Au2GaAl3 (space group P-4m2) was studied in r²SCAN, where its Al 3p orbital occupancy per atom equals 2.2 and its aluminum 3p band centre (filled states only, Fermi level at zero) equals -3.94 eV.

Within r²SCAN, Ti<sub>3</sub>MoN<sub>4</sub> (space group Pm-3m) is found to have an electronic DOS at the Fermi energy of 0.56 per eV per atom.

CeHgI<sub>6</sub> (space group P-31m) was studied in r2SCAN+rVV10, where its energy above the ground-state hull equals 70 meV atom⁻¹, its atomization energy per atom equals 2.61 eV atom⁻¹, its crystallographic density D<sub>x</sub> equals 5.56 g/cm^3 and its formation energy per atom including spin-orbit coupling equals -0.887 eV atom⁻¹.

Cs<sub>2</sub>PuCl<sub>4</sub> (space group I4/mmm) was studied in r2SCAN+rVV10, where its total DOS at the Fermi energy calculated with SOC equals 0.47 per eV per atom.

Zr<sub>6</sub>NiSn<sub>2</sub> (space group P-62m) was studied in r²SCAN, where its absorption cross section per particle volume (C<sub>abs</sub>/V) for a small sphere immersed in water, 400 to 700 nm equals 16 μm²/μm³ and its absorption cross section per particle volume (C<sub>abs</sub>/V) for a small sphere immersed in water, 700 to 1350 nm equals 5.1 μm²/μm³.

Within r2SCAN+rVV10, platinum ditelluride (PtTe<sub>2</sub>) (space group P-3m1) is found to have a bulk resistivity times mean free path along the axis where the product is largest of 20.2 ×10⁻¹⁶ Ω m².

Within HSE06, Rb<sub>3</sub>Pb<sub>2</sub>CoF<sub>9</sub> (space group P-3m1) is found to have a computed minimum direct band gap of 4.86 eV and a computed band gap in the presence of spin-orbit coupling of 4.22 eV.

Ti<sub>2</sub>VSb (space group Ama2) was studied in r²SCAN, where its V spin moment magnitude (with SOC) equals 1.47 μB.

MgRh<sub>2</sub>Ir (space group Imm2) was studied in r²SCAN, where its absorption cross section per particle volume (C<sub>abs</sub>/V) for a small sphere immersed in water, 400 to 700 nm equals 9.6 μm²/μm³ and its absorption cross section per particle volume (C<sub>abs</sub>/V) for a small sphere immersed in water, 700 to 1350 nm equals 3.0 μm²/μm³.

Cs<sub>2</sub>KBO<sub>3</sub> (space group C2) was studied in r²SCAN, where its energy spacing of the two uppermost valence bands equals 0.00 eV.

Within r2SCAN+U, MgCrBO<sub>4</sub> (space group Pnma) is found to have a B<sub>0</sub> of 175 GPa.

Within r²SCAN, ScPd<sub>2</sub>Si<sub>2</sub> (space group P4/nmm) is found to have an unscreened Drude plasma frequency ħω_p of 4.90 eV, a minimum unscreened plasma energy over polarizations of 4.73 eV, a position of the lowest plasmon resonance of 17.76 eV, an absorptance averaged over the solar spectrum in the opaque limit of 43 %, a daylight transmittance of a 10 nm film of 29 % and a width of the hyperbolic region of 0.00 eV.

LaMnC2 (space group Amm2) was studied in r²SCAN, where its plasma energy ħω_p equals 2.48 eV, its rms Fermi velocity ⟨v_F²⟩^(1/2) equals 3.91 ×10⁵ m/s, its ρ<sub>0λ</sub> product equals 32.5 ×10⁻¹⁶ Ω m², its ω<sub>p</sub>,min equals 1.78 eV, its largest principal plasma frequency equals 2.78 eV and its resistivity × MFP along the best axis equals 25.4 ×10⁻¹⁶ Ω m².

C<sub>14</sub>H<sub>32</sub>B<sub>2</sub>CoO<sub>18</sub> (space group P-1) was studied in r2SCAN+rVV10, where its m(Co) equals 2.60 μB.

Ni<sub>3</sub>Rh<sub>2</sub> (space group I4/mmm) was studied in r²SCAN, where its magnetic moment equals 0.90 μB/atom.

Within r²SCAN, Zr<sub>2</sub>ZnAl<sub>3</sub> (space group P6<sub>3</sub>/mmc) is found to have an imaginary part of the interband dielectric function at 3 eV of 17 and an imaginary part of the interband dielectric function at 5 eV of 13.

ordered Hf<sub>0.5</sub>Ti<sub>0.5</sub>Mn (space group P4/mmm) was studied in r²SCAN, where its real part ε<sub>1</sub> of the complex permittivity for 633 nm light equals 1.9 and its imaginary permittivity ε″ at 633 nm equals 8.5.

CaHfCl<sub>6</sub> (space group P-31c) was studied in r2SCAN+rVV10, where its energy above the ground-state hull equals 0.0 meV atom⁻¹, its atomization energy per atom equals 4.51 eV atom⁻¹, its crystallographic density D<sub>x</sub> equals 3.19 g/cm^3 and its formation energy per atom including spin-orbit coupling equals -2.415 eV atom⁻¹.

C<sub>28</sub>H<sub>36</sub>S<sub>2</sub> (space group P-1) was studied in r2SCAN+rVV10, where its m<sub>e</sub>* equals 3.20 m_0.

Within r²SCAN, K<sub>10</sub>SrSn<sub>12</sub> (space group I-43m) is found to have a shortest Sn–Sn bond length of 2.93 Å, a shortest Sr–Sn bond length of 3.50 Å and a shortest K–Sn bond length of 3.65 Å.

Within r²SCAN, NbAu<sub>2</sub>Zn (space group P4/mmm) is found to have a B<sub>0</sub> of 160 GPa.

Within r²SCAN, V<sub>3</sub>CrPd<sub>12</sub> (space group P4/mmm) is found to have a crystallographic density D<sub>x</sub> of 10.5 g/cm^3.

Hf<sub>3</sub>Fe<sub>2</sub>Ni (space group P4/mmm) was studied in r²SCAN, where its shear modulus G equals 67.3 GPa, its E equals 176 GPa, its Poisson ratio (ν) equals 0.31, its crystallographic density D<sub>x</sub> equals 12.4 g/cm^3, its bulk modulus under hydrostatic loading equals 154 GPa and its Ranganathan–Ostoja-Starzewski anisotropy index equals 0.21.

Within r²SCAN, MgV<sub>4</sub>GaC<sub>2</sub> (space group P-6m2) is found to have an average Bader charge of V of 0.77 e, an average Bader charge of Ga of -0.66 e and an average Bader charge of C of -1.86 e.